According to r²SCAN, In2AlN2 [#4] has a calculated band gap of 0.0 eV.